DFT results

ErPd2Si (space group Pnma, orthorhombic) by r²SCAN -> E_f -1.02 eV per atom
MnRhTe (space group F-43m) by r²SCAN -> E_f -0.45 eV per atom
TaRhSn (space group P6_3mc, hexagonal) by r²SCAN -> E_f -0.30 eV per atom
TaO2Cl (space group P4/mmm, tetragonal) by r2SCAN+rVV10 -> E_f -2.66 eV per atom
SbAsS2F2 (space group Pmc2_1, orthorhombic) by r2SCAN+D4 -> E_f -1.14 eV per atom
LaFeNi8Cu4 (space group I4/mcm, tetragonal) by r²SCAN -> E_f -0.06 eV per atom
RaPdF4 (space group P4_2/mmc, tetragonal) by r2SCAN+rVV10 -> E_f -2.73 eV per atom
Na2TiO3 (space group Cc, monoclinic) by HSE06 -> E_f -2.48 eV per atom [measured: Na2TiO3 (cubic, Fm-3m): formation enthalpy -1552.7 kJ/mol (298 K)]